Calculated properties

We ran r2SCAN with spin-orbit coupling on orthorhombic ordered Mg0.5Cd2.5As2 (space group Ibca) and found that its spin splitting at the top of the valence band with the r2SCAN meta-GGA is 0.000 meV, its coefficient of the k-linear term in the valence-band-edge spin splitting calculated with r2SCAN is 0.00 eV Å, its Rashba contribution to the spin texture at the valence band edge (r2SCAN) is 0.00 %, its r2SCAN spin splitting at the conduction band minimum is 0.000 meV and its r²SCAN linear spin-splitting constant α_CBM is 0.00 eV Å.
When trigonal Ga6W7P6O24Te14 (space group P3) is calculated with r2SCAN with spin-orbit coupling, the spin splitting at the top of the valence band with the r2SCAN meta-GGA is 459 meV, the r2SCAN spin splitting at the conduction band minimum is 188 meV and the valley splitting at the valence band maximum (r2SCAN) is 459 meV.
When rhombohedral WSe2 (tungsten diselenide) (space group R3m) is calculated with r2SCAN with spin-orbit coupling, the spin splitting at the top of the valence band with the r2SCAN meta-GGA is 0.000 meV, the coefficient of the k-linear term in the valence-band-edge spin splitting calculated with r2SCAN is 0.00 eV Å, the Rashba contribution to the spin texture at the valence band edge (r2SCAN) is 0.00 %, the r2SCAN spin splitting at the conduction band minimum is 182 meV and the valley splitting at the valence band maximum (r2SCAN) is 0.000 meV.
We ran r2SCAN with spin-orbit coupling on rhombohedral ordered IrSb2.25As0.75 (space group R3) and found that its spin splitting at the top of the valence band with the r2SCAN meta-GGA is 0.000 meV, its coefficient of the k-linear term in the valence-band-edge spin splitting calculated with r2SCAN is 0.40 eV Å, its Rashba contribution to the spin texture at the valence band edge (r2SCAN) is 71 %, its r²SCAN VB-edge uniaxial spin fraction is 38 % and its overall uniaxial spin fraction at the valence band maximum in r²SCAN is 37 %.
When tetragonal Al2AgSbTe2 (space group I-4m2) is calculated with r2SCAN with spin-orbit coupling, the spin splitting at the top of the valence band with the r2SCAN meta-GGA is 0.000 meV, the coefficient of the k-linear term in the valence-band-edge spin splitting calculated with r2SCAN is 0.10 eV Å, the Rashba contribution to the spin texture at the valence band edge (r2SCAN) is 0.00 %, the r2SCAN spin splitting at the conduction band minimum is 0.000 meV and the r²SCAN linear spin-splitting constant α_CBM is 0.07 eV Å.
We ran r2SCAN with spin-orbit coupling on rhombohedral BiCO3 (space group R3m) and found that its spin splitting at the top of the valence band with the r2SCAN meta-GGA is 47 meV, its r2SCAN spin splitting at the conduction band minimum is 91 meV, its r²SCAN linear spin-splitting constant α_CBM is 0.65 eV Å, its Rashba character of the spin texture around the conduction band minimum in r²SCAN is 84 % and its single-axis share of the spin texture at the conduction band minimum in r²SCAN is 61 %.
When hexagonal WTeSe (space group P-6m2) is calculated with r2SCAN with spin-orbit coupling, the spin splitting at the top of the valence band with the r2SCAN meta-GGA is 323 meV, the r2SCAN spin splitting at the conduction band minimum is 30 meV and the valley splitting at the valence band maximum (r2SCAN) is 323 meV.